First-principles data

At the GGA-PBEsol level, a perovskite SrTiO3/BaTiO3 (110) superlattice (1 and 3 cation planes in turn, stress-free, space group Pm, pseudocubic axes a ≤ b, single domain at 0 K and fixed strain) (remark: the same calculation in r2SCAN+rVV10 missed its lab check; the cell is polar, so this may be a frozen ferroelectric's response; omits the quantum motion that keeps real SrTiO3 non-polar) shows a dielectric constant perpendicular to the layers from a finite difference between ±1 MV/cm of 99.7, a field-induced out-of-plane polarization at 1 MV/cm of 8.74 μC/cm² and an energy storage density (ESD) for a cross-plane field of 1 MV/cm of 4.82 J/cm³.

According to r²SCAN+rVV10, a cluster of 4 Mo atoms on TiN(111) where the next N layer is replaced in full by NH (minimum-energy configuration found, non-reacted with the surface) (remark: this method missed its lab check; rests on an intact structure that is metastable against reacting with the surface; an idealized termination) has a cluster binding energy per atom vs. separated adatoms on the surface (positive = bound) of 0.89 eV, a detachment energy of one atom to an isolated adatom of 1.90 eV, a formation energy per atom with respect to bulk metal of 2.52 eV, a cohesive energy per atom of the adsorbed cluster, including its bonding to the surface, vs. free atoms (positive = bound) of 3.46 eV and a dissociation energy into adsorbed 2-atom and 2-atom clusters of 2.86 eV.

At the r²SCAN+rVV10 level, the reaction Si-H* + TaCl5 → Si-TaCl4* + HCl (ligand exchange on a hydrogen-ended surface) on Si(100)-2×1 fully terminated by H–Si–Si–H dimers (simulation cell of area 1.18 nm²) (remark: its k-points omit Γ, so the gap may be too wide) shows a position of the reacted slab's lowest empty electronic state relative to E_vac after release of any product gas of -4.09 eV.

According to PBE0-D3(BJ), gaseous SiBrI3 has a distance between bonded Si and Br atoms of 2.20 Å and a distance between bonded Si and I atoms of 2.43 Å.

At the HSE level, a vacancy of O next to a vacancy of Zn in InGaZnO4 in P2/m (with its cations ordered, in its lowest form at each charge) (remark: the supercell may bias an open shell's anisotropy; a charge isn't stable at this strain; not checked against measurements) shows a formation energy relative to the unstrained crystal at -1.5% hydrostatic volume strain, charge +1, Fermi energy at the valence band edge of 11 meV, a formation energy relative to the unstrained crystal at +1.5% hydrostatic volume strain, charge +1, Fermi energy at the valence band edge of -35 meV, a change in defect formation energy at -2% biaxial strain in the (001) plane for charge state +1, with the Fermi level at the VBM of 202 meV, a change in defect formation energy at +2% biaxial strain in the (001) plane for charge state +1, with the Fermi level at the VBM of -242 meV, a change in defect formation energy at -1% strain under uniaxial stress along [100], charge state +1, Fermi level at the VBM of 73 meV and a change in defect formation energy at +1% strain under uniaxial stress along [100], charge state +1, Fermi level at the VBM of -81 meV.

According to rev-vdW-DF2, Te on Se's site in free-standing monolayer 1T-ZrSe2 (remark: a lower bound, as the guest's own compounds aren't counted; not checked against measurements) has a formation energy of the neutral defect (Zr-rich, Te from solid Te) of -1.17 eV and a formation energy of the neutral defect (Se-rich, Te from solid Te) of 0.77 eV.

According to r²SCAN+rVV10, 6 Ta atoms clustered on an α-cristobalite SiO2(101) surface having 4.9 single surface hydroxyls (one OH per Si) per nm² (remark: this method missed its lab check; reactions weren't searched for, so a lower one may exist) has a ΔE (surface-bond-breaking vs lowest-energy intact configuration) of -6.08 eV.

At the HSE06//r²SCAN+rVV10 level, the reaction HBr(g) → HBr(surface, split or whole) on HBr-treated TiO2 anatase (101) (bare before treatment, 3.4 HBr/nm² adsorbed) (cell area 1.16 nm²) (remark: not checked against measurements) shows an integral reaction energy at this coverage, averaged from zero coverage of -0.97 eV and an incremental reaction energy, averaged from 2.6 per nm² up to this coverage of -0.99 eV.